{"formula": "PbGeAs2", "case": "two-dimensional structure, fixed PbSiAs2 cell", "xc": "rSCAN", "remark": "doubtful", "ionization potential [eV]": 3.96}
{"formula": "Sb2Te3 (antimony tritelluride)", "case": "two-dimensional structure", "xc": "HSE06", "ionization potential [eV]": 5.12}
{"formula": "SnPtS2Se2", "case": "two-dimensional structure", "xc": "GGA-PBEsol", "ionization potential [eV]": 5.92}
{"formula": "GeSnS2Se2", "case": "two-dimensional structure", "xc": "HSEsol", "ionization potential [eV]": 6.54}